Simulation summary

1. zinc-blende GaP (space group F-43m), interstitial N: r2SCAN r_min(N–P), charge state q = +1 1.70 Å, r_min(N–P), charge state q = 0 1.62 Å, r_min(N–P), charge state q = -1 1.63 Å